DFT results

- LaScGe2Si2 (P2): DFT (PBEsol) (remark: doubtful: it includes the strain energy of another functional's geometry) mixing enthalpy with respect to I$\bar{4}$m2 LaGeSi and I$\bar{4}$m2 ScGeSi 67.29 meV per atom